Computed values

## Au2S (Pn-3m, no. 224)
GGA-PBEsol results
minimum optical phonon frequency ω_min at the Γ point (imaginary modes negative): 18.21 cm⁻¹

## Co2CuAl (I4/mmm, no. 139)
r²SCAN results
minimum optical phonon frequency ω_min at the Γ point (imaginary modes negative): 188.1 cm⁻¹

## Ta4CuAl3 (P3m1, no. 156)
SevenNet-l3i5 (machine-learned potential) results
minimum optical phonon frequency ω_min at the Γ point (imaginary modes negative): 25.60 cm⁻¹

## MgVO3 (Cmcm, no. 63), ε_[001] = -2%, uniaxial
HISS results
minimum optical phonon frequency ω_min at the Γ point (imaginary modes negative): 105.3 cm⁻¹

## HfIn3N4 (Pm-3m, no. 221), biaxially strained by +0.8% in the (110) plane
MACE-MPA-0 (machine-learned potential) results
minimum optical phonon frequency ω_min at the Γ point (imaginary modes negative): 26.69 cm⁻¹

## Cd2Ag3 (Immm, no. 71)
GGA-PBEsol results
minimum optical phonon frequency ω_min at the Γ point (imaginary modes negative): 58.54 cm⁻¹

## NaAg2InCl6 (R3, no. 146), biaxially strained by -1.5% in the (0001) plane
r²SCAN results
minimum optical phonon frequency ω_min at the Γ point (imaginary modes negative): 41.16 cm⁻¹
average electronic part of the relative permittivity: 3.377
long-wavelength refractive index n_∞ averaged over polarisation directions: 1.838

## NiAs-type MgTe, biaxially strained by +3% in the (11-20) plane
r²SCAN results
minimum optical phonon frequency ω_min at the Γ point (imaginary modes negative): 82.99 cm⁻¹
average electronic part of the relative permittivity: 7.580
long-wavelength refractive index n_∞ averaged over polarisation directions: 2.753